Calculations on the reaction AlHI* → AlI* + H* on Al/Rh-terminated RhAl(110) with harmonic transition-state theory on RPBE//rev-vdW-DF2 yield a common logarithm of the rate constant of the back reaction in s⁻¹ per site, at 300 °C and unit coverages of 12.1.
Calculations on the reaction Ti(N(CH3)2)2* → Ti(CH3NCH2)(N(CH3)2)* + H* on Al-terminated γ-TiAl(110) with harmonic transition-state theory on r2SCAN+rVV10//rev-vdW-DF2 (remark: the same calculation in rev-vdW-DF2 missed its lab check on barriers; the barrier may be too low, as DFT didn't follow the whole path; the slab's lower magnetic state isn't used) yield a common logarithm of the rate constant of the back reaction in s⁻¹ per site, at 300 °C and unit coverages of 5.5.
With harmonic transition-state theory on rev-vdW-DF2, we obtain for the conversion of surface-bound AlH<sub>3</sub>Cl and MoO<sub>2</sub>Cl into surface-bound MoHO<sub>2</sub>Cl and AlH<sub>2</sub>Cl on Mo(110) (remark: this method missed its lab check on barriers; the barrier may be far too high, as the path may not begin at the reactant's lowest pose; the path may not begin at the reactant's pose; only an estimate, as no saddle converged) a common logarithm of the rate constant of the back reaction in s⁻¹ per site, at 300 °C and unit coverages of -0.4.
With harmonic transition-state theory on RPBE//rev-vdW-DF2, we obtain for the dissociation of adsorbed SiCl<sub>3</sub>CH<sub>3</sub> into adsorbed SiCl<sub>2</sub>CH<sub>3</sub> and Cl on Ni(111) a common logarithm of the rate constant of the back reaction in s⁻¹ per site, at 300 °C and unit coverages of -1.6 and a log10 of the reactive sticking probability at 300 °C of -15.5.